At the DD-RSH-CAM level, Mg on Ge's site in α-quartz GeO2 (space group P3121) shows a zero phonon line (electron capture at charge 0) of 4.34 eV, a relaxation energy (electron capture at charge 0) of 1.52 eV, a mean phonon energy (electron capture at charge 0) of 67 meV, a lower bound on the Huang Rhys factor (electron capture at charge 0) of 22.6, a classical barrier to nonradiative capture (electron capture at charge 0) of 1.31 eV and an emission peak if radiative (electron capture at charge 0) of 2.82 eV.

According to r2SCAN with HSE06 band edges + a polaron self-interaction correction, a K atom occupying a Sc lattice site (K<sub>Sc</sub>) in ScAl<sub>7</sub>N<sub>8</sub> (space group #8) (ordered alloy) has a zero phonon line (electron capture at charge -1) of 2.55 eV, a relaxation energy (electron capture at charge -1) of 0.74 eV, a mean phonon energy (electron capture at charge -1) of 72 meV, a lower bound on the Huang Rhys factor (electron capture at charge -1) of 10.2, a classical barrier to nonradiative capture (electron capture at charge -1) of 1.12 eV and an emission width at 300 K (electron capture at charge -1) of 0.58 eV.